{"formula": "Ti8Nb", "sg": "I4/mmm", "case": "(110) surface, 6.1 Å film", "xc": "r2SCAN", "surface energy [J/m²]": 1.8}
{"formula": "WTa2", "case": "(110)-oriented film, t_film ≈ 9 Å, surface ∥ parent {611}_cubic", "xc": "PBEsol", "density of states within about 0.2 eV of the Fermi level [states/eV per atom]": 1.007}
{"formula": "CoNi5", "sg": "P4/mmm", "xc": "HSE06", "remark": "doubtful: the run may have ended in a false, metastable or unconverged electronic or spin state", "magnetic moment [μB per atom]": 1.0}
{"formula": "In2Ga2N3As", "sg": "R3m", "case": "Mg substituting for In (4-fold site), 1 in 8", "xc": "r2SCAN", "remark": "doubtful", "substitution energy [eV]": -1.7}
{"formula": "HgNaCsTe2", "sg": "I-4m2", "xc": "MGGAC", "computed smallest direct gap [eV]": 1.444}
{"formula": "AgPd2Ti2(100) surface", "sg": "P4/mbm", "case": "3.7-Å-thick slab", "xc": "r2SCAN", "mean distance to the nearest neighbour [Å]": 2.629, "distance between the film's outermost nuclei [Å]": 3.199, "shortest distance between two atoms [Å]": 2.583}
{"formula": "NiCo3(10-10) surface", "sg": "P63/mmc", "case": "8.5-Å-thick slab", "xc": "vdW-DF-cx", "remark": "doubtful: it includes the strain energy of another functional's geometry", "surface energy [J/m²]": 2.8}
{"formula": "Si2CGe", "sg": "Fmm2", "case": "(110) surface, 8.1 Å film", "xc": "r2SCAN", "electron affinity [eV]": 4.6}
{"formula": "BaMgBiH", "sg": "P4/nmm", "case": "(100) surface, 7.1 Å film", "xc": "HSE06", "computed band gap [eV]": 1.1}
{"formula": "BiTl2AsTe4", "sg": "P2/m", "case": "Si-on-As substitution, 1 out of 4", "xc": "HSE06", "substitution energy [eV]": 0.6}
{"formula": "ordered HfSe1.75Te0.25", "sg": "P3m1", "case": "Cl-on-Se substitution (site 4 of 7), 1 out of 21", "xc": "rev-vdW-DF2", "substitution energy [eV]": -0.5}
{"formula": "RuInO4", "sg": "P2/c", "case": "(001) surface, 7.8 Å film", "xc": "PBEsol", "remark": "not the ground state", "density of states within about 0.2 eV of the Fermi level [states/eV per atom]": 0.332, "spin polarisation near the Fermi level [%]": -60.95, "largest spin moment on one atom [μB]": 1.268}
{"formula": "AgBSe2", "case": "(110)-oriented film, approximately 8 Å thick, indexed in the ordered unit cell, with S on the outermost Se sites", "xc": "sX-LDA", "computed smallest direct gap [eV]": 2.548}
{"formula": "TaSiC2", "sg": "P-4m2", "case": "neutral C-on-Si antisite defect, 32 atoms per supercell, pure elements as reference", "xc": "HSE06", "remark": "doubtful: it includes the strain energy of another functional's geometry", "formation energy [eV]": 4.9}
{"formula": "BaCa2ZnSe4", "sg": "Cmcm", "case": "neutral Zn vacancy, 32-atom cell, from the pure elements", "xc": "PET-OMat-S (machine-learned potential)", "formation energy [eV]": 2.8}
{"formula": "Y4CSn2", "sg": "I4/mmm", "case": "(100) surface, 11.8 Å film", "xc": "HSE06", "computed band gap [eV]": 0.0}
{"formula": "UAs", "sg": "Pm-3m", "case": "(110) surface, 14.6 Å film", "experiment": "bulk UAs (Fm-3m): band gap 0 eV (a metal, no gap)", "xc": "PBEsol", "computed band gap [eV]": 0.0}
{"formula": "FrTl3I4", "sg": "Cmmm", "case": "neutral Tl vacancy (site 1 of 2), 32-atom cell, from the pure elements", "xc": "HSE06", "remark": "doubtful: it includes the strain energy of another functional's geometry", "formation energy [eV]": 2.4}
{"formula": "ordered CdSe0.25Te0.75", "sg": "Amm2", "case": "Ga-on-Cd substitution (next to 4 Te), with 12.5% gallium", "xc": "LDA", "computed gap between filled and empty levels [eV]": 0.000}
{"formula": "MoWSe3Te", "sg": "P-3m1", "xc": "SevenNet-l3i5+D3(BJ) (machine-learned potential)", "formation energy [eV per atom]": -0.5}
{"formula": "Ti4LaCa3O12", "sg": "Pm", "case": "F-on-O substitution (site 4 of 8), 1 out of 24", "xc": "HSE06", "substitution energy [eV]": 0.7}
{"formula": "NiCoB(010) surface", "sg": "Fdd2", "case": "4.6-Å-thick slab", "xc": "HSE06", "magnetic moment [μB per atom]": 0.6}
{"formula": "ordered InSe0.75S0.25", "sg": "Pm", "xc": "r2SCAN+rVV10", "computed band gap [eV]": 1.0}
{"formula": "Ni5CoTi6", "sg": "C2/m", "xc": "r2SCAN", "volume [Å³ per atom]": 14}
{"formula": "Sn4ZnRu", "sg": "I4/mcm", "case": "Mn-on-Ru substitution, 1 out of 4", "xc": "SevenNet-0 (machine-learned potential)", "substitution energy [eV]": 0.8}
{"formula": "Ga4TeSe2S", "sg": "P3m1", "case": "Sb-on-S substitution, 1 out of 4", "xc": "PBE0", "computed gap between filled and empty levels [eV]": 0.000}
{"formula": "Fr2AsOF5", "sg": "I4mm", "case": "(100) surface, 12.7 Å film", "xc": "SCAN", "ionization energy [eV]": 6.0}
{"formula": "TaNaOCl4", "case": "neutral Na monovacancy in a sheet, 28-atom supercell", "xc": "SCAN", "net spin moment of the cell [μB]": 1, "largest spin moment on one atom [μB]": 0.067}
{"formula": "BiBaLi(11-20) surface", "sg": "P63/mmc", "case": "12.4-Å-thick slab", "xc": "revTPSS", "remark": "doubtful: it includes the strain energy of another functional's geometry", "surface energy [J/m²]": 0.6}
{"formula": "AlGa4In2As7", "sg": "R3m", "case": "neutral In-on-Al antisite defect, 56-atom supercell", "xc": "r2SCAN", "computed widest gap near the Fermi level [eV]": 0.347, "computed gap between filled and empty levels [eV]": 0.347}
{"formula": "Ta2ScYO8", "sg": "C2", "case": "S-on-O substitution (site 4 of 4), 1 out of 16", "xc": "AM05", "remark": "doubtful: it includes the strain energy of another functional's geometry", "substitution energy [eV]": 4.3}
{"formula": "CdSrAsI", "sg": "R-3m", "case": "ultrathin sheet, 1 layer thick", "xc": "HSE06+D3", "cleavage energy [J/m²]": 0.1}